We ran DFT-r2SCAN on ullmannite-type PdSbTe and found that its total magnetic moment per atom is 0.0 μ_B/atom. When zinc blende Ge0.5Si0.5 is calculated with r2SCAN, with faces that PET-OMat relaxed and DFT didn't, the energy of formation for a particle size of 5 nm, from surface slabs optimised solely by an ML potential is 0.202 eV atom⁻¹. When Ho3Mg3Pd3H in Amm2 is calculated with DFT-r2SCAN, the mass per unit volume is 7.69 g/cm^3 and the density of states at the Fermi level is 0.63 per eV per atom. When Cs2SrOsO6 in Fm-3m is calculated with DFT-PBE, the total magnetic moment per atom is 0.0 μ_B/atom. When Mn2Fe3F15 in C2 is calculated with r2SCAN+U, the mass per unit volume is 3.68 g/cm^3 and the energy above the convex hull of competing phases is 4 meV per atom. We ran DFT-r2SCAN on Th3Mn2Co2Si4 in Immm and found that its max. atomic moment is 3.53 μ_B, its net magnetization is 0.00 T, its abs((N_↑ − N_↓)/(N_↑ + N_↓)) at E_F is 0.0 % and its FM stabilisation energy against the most favourable competing order is -129 meV per magnetic atom. We ran DFT-r2SCAN on Cs2P4O11 in C2 and found that its r2SCAN-calculated ε_inf is 2.05. We ran r2SCAN+rVV10 on K4BeSb2 in R-3m and found that its mass per unit volume is 2.44 g/cm^3, its energy above the convex hull of competing phases is 0 meV per atom and its crystal binding energy relative to isolated atoms is 2.36 eV atom⁻¹. We ran DFT-r2SCAN on Mn3Cu3As2P in P-62m and found that its mass per unit volume is 6.78 g/cm^3, its energy above the convex hull of competing phases is 51 meV per atom, its crystal binding energy relative to isolated atoms is 3.66 eV atom⁻¹ and its density of states at the Fermi level is 0.15 per eV per atom. When NaFe2TiO6 in C2 is calculated with DFT-r2SCAN, the V/N is 13 Å³/atom. We ran DFT-r2SCAN on Cs(BF4)F2 in I-4m2 and found that its V/N is 18 Å³/atom. When Li4NbS2Cl3 in R3m is calculated with DD-r2SCANH with spin-orbit coupling, the minimum direct energy gap less the fundamental gap with the dielectric-dependent hybrid DD-r²SCANH is 0.16 eV. We ran DFT-PBE on CaMnP2 in I-42d and found that its enthalpy of formation is -0.5 eV atom⁻¹. We ran DFT-r2SCAN on ScCrTe6 in R-3 and found that its mass per unit volume is 5.52 g/cm^3, its energy above the convex hull of competing phases is 165 meV per atom and its crystal binding energy relative to isolated atoms is 3.07 eV atom⁻¹. We ran r2SCAN+D4 on HgIBr in Pnma and found that its enthalpy of formation is -0.4 eV atom⁻¹. When Ni2N in P4/mmm is calculated with DFT-r2SCAN, the bulk elastic modulus is 248 GPa. We ran DFT-r2SCAN on ordered Hf0.75Zr0.25O2 in Pm and found that its total magnetic moment per atom is 0.0 μ_B/atom. We ran DFT-r2SCAN on Pd6Sn2Si in P-62m and found that its total magnetic moment per atom is 0.0 μ_B/atom. We ran DFT-r2SCAN on Ba3La2Cu4O11 in I4mm and found that its mass per unit volume is 6.47 g/cm^3, its crystal binding energy relative to isolated atoms is 5.17 eV atom⁻¹ and its density of states at the Fermi level is 0.33 per eV per atom. We ran DFT-r2SCAN on CsCu2AsO4 in I41/amd (non-spin-polarized) and found that its calculated E_g^dir is 1.63 eV. When La2TeF4 in R-3m is calculated with r2SCAN+U, the bulk elastic modulus is 91 GPa. We ran r2SCAN+U on CrF3 in Pm-3m and found that its calculated E_g^dir is 3.22 eV. When Re2O5(OH) in Amm2 is calculated with DFT-r2SCAN, the total magnetic moment per atom is 0.0 μ_B/atom. We ran DFT-HSE06 on chalcopyrite CuInS2 and found that its calculated bandgap energy is 1.2 eV. Experimentally, CuInS2 (I-42d) has a band gap of 1.55 eV (chalcopyrite).